Calculations on the reaction IrF6* → IrF5* + F* on Ir(211) precovered with 3.7 Al per nm² (1.09 nm² cell) with rev-vdW-DF2 (remark: this method missed its lab check on clean surfaces' barriers; the surface itself rearranges) yield an E_TS − E(gas-phase reactant) of -5.49 eV.

Calculations on a rutile cell of 16 TiO2 formula units with 2 Ti replaced with La and 1 O atom removed (space group P1, fully optimized lattice, most stable atomic arrangement found) with PBEsol (remark: not checked against measurements; the rutile cell is partly reconstructed; the rutile cell can't hold a distortion that may lower it) yield an ω_min of the optical phonons at Γ (47-atom cell, nonanalytic term excluded) of 28 cm^-1.

With HSE06, we obtain for Mg on B's site in BN (space group F-43m) (charge +1, spin 1, about C3v symmetry, nucleus: B with 4 N at 1.56 to 1.57 Å, 2.77 Å from the atom with the most spin, mean of 3 alike) (remark: probably depends on the cell's size) a ¹¹B quadrupolar coupling constant C_Q of -0.11 MHz, an atomic spin population (Voronoi partitioning) of -0.003 electrons, a PAW-sphere s spin population of the atom of -0.001 electrons and a local p-channel spin population (PAW-sphere projection) of -0.003 electrons.

Calculations on Ni(dmap)2 adsorbed on Al/Ni-terminated NiAl(110) precovered with 4.9 Al(CH3) per nm² (1.64 nm² cell, dmap: 1-dimethylamino-2-propoxide) with RPBE//rev-vdW-DF2 (remark: the same calculation in rev-vdW-DF2 missed its lab check on clean surfaces; the layer rearranges into a higher form than its reference, and a lower one may exist; an adsorbed state may be short-lived) yield an energy of adsorption (negative = exothermic) of 1.89 eV and a weakening of adsorption relative to the clean surface (positive if weaker) of 2.18 eV.

With HSE06 on r2SCAN geometries, we obtain for an extra W atom in amorphous Si2N2O (charge 0, mean over cells) (remark: not checked against measurements; a learned potential made the glass; a lower path may be missing; the guest binds to a flaw of the glass in some cells) a diffusion barrier for 10 Å of travel starting at the global-minimum site of 4.32 eV.

Calculations on an O atom (bonded to 4 Zn; 3.40 Å from the defect) at an O vacancy with one H 2.3 Å away (charge -1; as H on metal; the missing O was bonded to 1 In and 3 Zn; the metals nearest to the vacant site are In at 1.9 Å, Zn at 2.0 Å, Zn at 2.2 Å, Zn at 2.2 Å and In at 3.0 Å) in amorphous In-Zn oxide (In:Zn = 1:1) with r2SCAN (remark: not checked against measurements; a learned potential made the glass; it may ionize in a larger cell; metals trap two of the electrons, and in HSE06 such forms are almost never as stable as charge +1; without the cell's charged background, about 0.2 eV higher per unit of positive charge; with the core hole its sign may differ) yield an O 1s binding energy shift without final-state effects, relative to the O average in the defect-free film of 0.38 eV and an initial-state O 1s core-level binding energy shift relative to the same atom in the defect-free structure of -0.03 eV.

With r2SCAN+rVV10, we obtain for a substrate-free HfO2 film 6 cation layers thick, cut parallel to the (101) plane of the tetragonal P42/nmc crystal (indexed on a 3.6 × 3.6 × 5.2 Å cell, with 2 H2O taken up on each face, doped with 1 Si for Hf per 45 Å² cell, dopants in the outermost cation layer at the face with the lower vacuum level before doping) (remark: not checked against measurements; includes the doped film's leaving its phase) a mean Si ECoN of 4.0, an average Si bond length of 1.670 Å, an average net Bader charge per Si atom of 3.21 e and a mean change in the vectors of bonds distant from the dopant sites of 0.22 Å.

Calculations on the ligand-exchange pathway from MoI4 + SiH(CH3)3 to MoHI3 + SiI(CH3)3 in the gas phase with transition-state theory with Eckart tunneling on ωB97M-V//ωB97X-D3(BJ) (remark: not checked against measurements) yield a log10 of the fraction of collisions leading to reaction at 100 °C (high-pressure limit) of -15.3, a log10 of the fraction of collisions leading to reaction at 200 °C (high-pressure limit) of -13.2, a log10 of the fraction of collisions leading to reaction at 300 °C (high-pressure limit) of -11.9 and a log10 of the fraction of collisions leading to reaction at 400 °C (high-pressure limit) of -10.9.

Calculations on Li on Ga's site next to interstitial Li in wurtzite GaN (space group P63mc) (charge +1, spin 1, about Cs symmetry, nucleus: Ga with 4 N at 1.91 to 1.98 Å and 1 Li at 2.63 Å, 1.98 Å from the atom with the most spin, mean of 2 alike) with PBEsol on HSE06 geometries yield a ⁶⁹Ga quadrupolar coupling constant C_Q of 14.6 MHz and an atomic spin population (Voronoi partitioning) of 0.000 electrons.

Calculations on an N atom (in FN; bonded to F, and to O of the surface) of reacted NF3 (split into FN (on O) and 2 × F (on Zn)) on bare wurtzite ZnO(10-10) (coverage 0.75 per nm²) with r2SCAN on r2SCAN+rVV10 geometries (remark: other products may be lower; less sure, as electrons probably drifted into a level that the hole pulls down) yield a Q_Bader of N (final state, incl. core-hole charge) of 0.29 e and a Bader electrons gained by the adsorbate upon core-hole creation (overestimates the charge transfer) of 1.37.

Calculations on polar orthorhombic (Pca21) HfO2 with Sc on 3.12% of the cation sites and V on 3.12% of the cation sites (stress-free, one quasi-random Hf30ScVO64 cell) with LDA (remark: not checked against measurements) yield an a-axis lattice parameter of 5.184 Å, a b-axis lattice constant of 4.965 Å and a c of 4.992 Å.

With ωB97M-V//ωB97X-D3(BJ), we obtain for the gas-phase abstraction Ti(N(CH3)2)2Cl2 + SiH3 → Ti(N(CH3)2)2Cl + SiH3Cl (remark: this method missed its lab check on transition metals' reaction enthalpies) a ΔH_rxn at 298 K of -40.6 kJ/mol, a ΔG_r at 1 bar and 100 °C of -44.0 kJ/mol, a ΔG_r at 1 bar and 200 °C of -44.6 kJ/mol, a ΔG_r at 1 bar and 300 °C of -45.0 kJ/mol and a ΔG_r at 1 bar and 400 °C of -45.4 kJ/mol.